Calculations on manganese iron germanide (Mn2Fe3Ge3) (space group R-3m) with DFT-PBEsol (remark: doubtful) yield a speed of sound (shear waves, polycrystal) of 3.606 km s⁻¹ and a Debye temperature from elastic wave velocities of 532.7 K.

With MACE-MPA-0 (machine-learned potential), we obtain for Cu6SeS3Cl4 (space group R3) a speed of sound (shear waves, polycrystal) of 1.588 km s⁻¹ and a Debye temperature from elastic wave velocities of 191.8 K.

With DFT-PBEsol, we obtain for Cs3Rb2I5 (space group C2/m) a speed of sound (shear waves, polycrystal) of 1.115 km s⁻¹ and a Debye temperature from elastic wave velocities of 98.92 K.

Calculations on palladium bismuth phosphide (Pd8Bi3P) (space group Cm) with PET-MAD-S 1.6 (machine-learned potential) (remark: doubtful: it relaxed to a cell whose proportions differ from the given one's by over 8%) yield a speed of sound (shear waves, polycrystal) of 1.235 km s⁻¹ and a Debye temperature from elastic wave velocities of 159.0 K.

Calculations on Ag2AsIn4PTe4 (space group C222) with PET-OMAD-S (machine-learned potential) yield a speed of sound (shear waves, polycrystal) of 1.782 km s⁻¹ and a Debye temperature from elastic wave velocities of 189.5 K.

Calculations on ZrTi7Au2Ag2 intermetallic (space group I4mm) with EAM (force field) (remark: doubtful: it relaxed to a cell whose proportions differ from the given one's by over 8%) yield a speed of sound (shear waves, polycrystal) of 1.863 km s⁻¹ and a Debye temperature from elastic wave velocities of 237.1 K.

With DFT (r2SCAN), we obtain for AuCu2Ag4In2 intermetallic (space group Cm) a speed of sound (shear waves, polycrystal) of 1.327 km s⁻¹ and a Debye temperature from elastic wave velocities of 174.4 K.

Calculations on CsNa2TaSe2S2 (space group Fmm2) with MACE-MPA-0 (machine-learned potential) yield a speed of sound (shear waves, polycrystal) of 1.451 km s⁻¹ and a Debye temperature from elastic wave velocities of 150.9 K.

Calculations on W2RuIr (space group C2/m) with PET-OMAD-S (machine-learned potential) yield a speed of sound (shear waves, polycrystal) of 2.820 km s⁻¹ and a Debye temperature from elastic wave velocities of 383.4 K.

Calculations on YFeCrSi2 (space group I-4m2) with DFT-PBEsol yield a speed of sound (shear waves, polycrystal) of 3.530 km s⁻¹ and a Debye temperature from elastic wave velocities of 473.5 K.

With PET-MAD-S 1.6+D3(BJ) (machine-learned potential), we obtain for Cd3MgSe5TeZn2 (space group Cm) a speed of sound (shear waves, polycrystal) of 1.888 km s⁻¹ and a Debye temperature from elastic wave velocities of 210.9 K.

Calculations on Zr8In4Al3Ga intermetallic (space group I4/mmm) with PET-MAD-S 1.6 (machine-learned potential) yield a speed of sound (shear waves, polycrystal) of 2.711 km s⁻¹ and a Debye temperature from elastic wave velocities of 328.3 K.

With MACE-MPA-0 (machine-learned potential), we obtain for zirconium aluminum gallium nitride (Zr6AlGaN2) (space group Amm2) a speed of sound (shear waves, polycrystal) of 3.411 km s⁻¹ and a Debye temperature from elastic wave velocities of 438.3 K.

With PET-OMAD-S (machine-learned potential), we obtain for Cd3S2SeTe3Zn3 (space group Pm) a speed of sound (shear waves, polycrystal) of 1.891 km s⁻¹ and a Debye temperature from elastic wave velocities of 211.2 K.

Calculations on Sc4AsTe3Se (space group Cm) with DFT (r2SCAN) yield a speed of sound (shear waves, polycrystal) of 2.702 km s⁻¹ and a Debye temperature from elastic wave velocities of 301.3 K.

Calculations on MoWPd2Pt2 intermetallic (space group Pmm2) with PET-OMat-S (machine-learned potential) yield a speed of sound (shear waves, polycrystal) of 2.590 km s⁻¹ and a Debye temperature from elastic wave velocities of 347.5 K.